{"formula": "AlH(CH3)2 adsorbed on Al-terminated RuAl(100) precovered with 1.9 dmbd per nm²", "case": "1.61 nm² cell, dmbd: 2,3-dimethylbutadiene", "xc": "optB88-vdW//rev-vdW-DF2", "remark": "the same calculation in rev-vdW-DF2 missed its lab check on clean surfaces; the clean surface's cell may differ in width", "shift in adsorption energy vs. the clean surface (positive if weaker) [eV]": 0.18}
{"formula": "Ru(dmpd)2 adsorbed on Ru(10-15) precovered with 5.9 CO per nm²", "case": "1.69 nm² cell, dmpd: 2,4-dimethylpentadienyl", "xc": "RPBE//rev-vdW-DF2", "remark": "the same calculation in rev-vdW-DF2 missed its lab check on clean surfaces; an adsorbed state may be short-lived; it binds differently on the clean surface", "shift in adsorption energy vs. the clean surface (positive if weaker) [eV]": 2.67}
{"formula": "BH2 adsorbed on the (111) surface of rhodium precovered with 1.3 hfac per nm²", "case": "1.57 nm² cell, hfac: hexafluoroacetylacetonate", "xc": "rev-vdW-DF2", "remark": "this method missed its lab check on clean surfaces; the clean surface's cell may differ in width", "shift in adsorption energy vs. the clean surface (positive if weaker) [eV]": 0.01}
{"formula": "SiH3SiHSiH3(ads) on CoSi(100) (Co/Si-terminated, precovered with Cp at 1.9 × 10¹⁴ cm⁻²)", "case": "A = 1.56 nm²", "xc": "RPBE//rev-vdW-DF2", "remark": "the same calculation in rev-vdW-DF2 missed its lab check on clean surfaces; the clean surface's cell may differ in width", "shift in adsorption energy vs. the clean surface (positive if weaker) [eV]": 0.60}